DFT results

| Formula | Method | Remark | Result |
|---|---|---|---|
| SiH2Cl2* dissociation to SiHCl2* + H* on Ni-terminated δ-Ni2Si(100) (cell axes ordered b < a < c) | harmonic transition-state theory on rev-vdW-DF2 | this method missed its lab check on barriers; it probably has a faster way to split | log10 of the forward rate constant in s⁻¹ at 200 °C 12.6; log10 of the forward rate constant in s⁻¹ at 300 °C 12.6; log10 of the forward rate constant in s⁻¹ at 400 °C 12.7; lg(k_rev/s⁻¹) at 300 °C, site-normalised, unit coverages 10.8; log10 of the probability of reaction per surface impingement from the gas at 300 °C 0.0 |
| dissociation of adsorbed cyclo[CH(O)CH2CH2CHCHCH] into cyclo[CH(O)CH2CHCHCHCH]* and H* on Rh(111) | harmonic transition-state theory on RPBE//rev-vdW-DF2 | - | log10 of the forward rate constant in s⁻¹ at 200 °C 7.1; log10 of the forward rate constant in s⁻¹ at 300 °C 8.1; log10 of the forward rate constant in s⁻¹ at 400 °C 8.8; lg(k_rev/s⁻¹) at 300 °C, site-normalised, unit coverages 7.4 |
| Mo(111) surface reaction step Al(CH3)3Cl(s) + MoO2Cl(s) → Al(CH3)2Cl(s) + MoO2(CH3)Cl(s), with (s) denoting an adsorbed surface species | harmonic transition-state theory on RPBE//rev-vdW-DF2 | close to its periodic image, so may depend on the cell's size; the barrier may be far too high, as the path may not begin at the reactant's lowest pose; only an estimate, as no saddle converged; further bonds break past the saddle | log10 of the forward rate constant in s⁻¹ at 200 °C, per site at unit coverages 1.6; log10 of the forward rate constant in s⁻¹ at 300 °C, per site at unit coverages 3.6; log10 of the forward rate constant in s⁻¹ at 400 °C, per site at unit coverages 5.0; lg(k_rev/s⁻¹) at 300 °C, site-normalised, unit coverages -4.2 |
| SiHBr2* → SiBr2* + H* on the Si-terminated tetragonal MoSi2(112) surface | harmonic transition-state theory on RPBE//rev-vdW-DF2 | - | log10 of the forward rate constant in s⁻¹ at 200 °C 6.4; log10 of the forward rate constant in s⁻¹ at 300 °C 7.4; log10 of the forward rate constant in s⁻¹ at 400 °C 8.1; lg(k_rev/s⁻¹) at 300 °C, site-normalised, unit coverages 6.3 |